pre-reaction complex of the gas-phase protolysis TiBr4 + CH3C(O)OH → Ti(CH3C(O)O)Br3 + HBr, 2S+1 = 1
functional: ωB97X-D3(BJ)
interatomic distance R(Ti-Br) for the bond cleaved during the reaction: 2.41 angstrom
Mayer bond index of the Ti-Br bond that the reaction cleaves: 0.96
interatomic distance R(H-O) for the bond cleaved during the reaction: 0.99 angstrom
Mayer bond index of the H-O bond that the reaction cleaves: 0.89
d(Ti–O) for the bond formed by the reaction: 2.14 angstrom
Ti-O Mayer bond order (bond formed by the reaction): 0.32